[optB88-vdW//rev-vdW-DF2] Ru(CH2CHCHCH2)(PhEt) adsorbed on Ru(0001) precovered with 5.0 O per nm², 1.59 nm² cell, PhEt: ethylbenzene (remark: the same calculation in rev-vdW-DF2 missed its lab check on clean surfaces; a pose with a barely broken bond is lower; an adsorbed state may be short-lived; a bond is so stretched that an adsorbate may be little more than its pieces): adsorption energy relative to that on the clean surface (positive = destabilized) = 0.87 eV
[optB88-vdW//rev-vdW-DF2] (CH3)3CNH2 on Cp-precovered Rh(111) (1.9 Cp/nm²), supercell area of 1.57 nm² (remark: the same calculation in rev-vdW-DF2 missed its lab check on clean surfaces; the clean surface's cell may differ in width): adsorption energy relative to that on the clean surface (positive = destabilized) = 0.15 eV
[rev-vdW-DF2] SiCl4 on Cp-covered NiSi(111) (mixed Ni/Si termination, initially 1.9 Cp ligands per nm²), supercell area of 1.54 nm² (remark: this method missed its lab check on clean surfaces; the clean surface's cell may differ in width): adsorption energy relative to that on the clean surface (positive = destabilized) = -0.09 eV
[r2SCAN+rVV10//rev-vdW-DF2] NH2NH adsorbed on (321)-oriented Mo precovered with ethylbenzene at 1.2 × 10¹⁴ molecules/cm², 1.67 nm² cell, PhEt: ethylbenzene (remark: the same calculation in rev-vdW-DF2 missed its lab check on clean surfaces; the clean surface's cell may differ in width): adsorption energy relative to that on the clean surface (positive = destabilized) = 0.11 eV
[rev-vdW-DF2] MoF5 on Mo3Si(110) with Si termination and an Cl precoverage of 7.4 per nm², supercell area of 1.35 nm² (remark: this method missed its lab check on clean surfaces; the layer rearranges into a higher form than its reference, and a lower one may exist; it may split as it lands; an adsorbed state may be short-lived): adsorption energy relative to that on the clean surface (positive = destabilized) = 1.69 eV
[rev-vdW-DF2] Ru(tmm)(CO)3 adsorbed on Al-terminated RuAl(100) precovered with 22.3 Ru per nm², 1.61 nm² cell, tmm: trimethylenemethane (remark: this method missed its lab check on clean surfaces; an adsorbed state may be short-lived; it may split as it lands; the search may have missed a lower arrangement of the layer; it binds differently on the clean surface): adsorption energy relative to that on the clean surface (positive = destabilized) = -3.91 eV
[rev-vdW-DF2] SiH3N(CH3)2 adsorbed on Si-terminated MnP-type RhSi(011) (axes b < a < c) precovered with 12.6 Si per nm², 1.58 nm² cell (remark: this method missed its lab check on clean surfaces; an adsorbed state may be short-lived; it may split as it lands; the search may have missed a lower arrangement of the layer; it binds differently on the clean surface): adsorption energy relative to that on the clean surface (positive = destabilized) = 0.92 eV
[r2SCAN+rVV10//rev-vdW-DF2] Al(C2H5)3/Al3Sc(111) adsorption system (Al/Sc-terminated, 3.4 N(CH3)2/nm² preadsorbed), supercell area of 1.16 nm² (remark: the same calculation in rev-vdW-DF2 missed its lab check on clean surfaces; it binds differently on the clean surface): adsorption energy relative to that on the clean surface (positive = destabilized) = 0.86 eV